First-principles data

oxygen vacancy near the a-Al2O3/a-SiO2 interface (layer: amorphous Al2O3, distance from interface 2: 3.2 Å, bonded atoms: 3 Al) was studied in r2SCAN (remark: one site in one model; a metastable level in HSE06; not converged with the cell's size; an unsure charge correction; a lower structure may be missing; the same calculation in HSE06 missed its lab check), where its transition level above valence band of amorphous Al2O3 (+2/+1) equals 3.24 eV.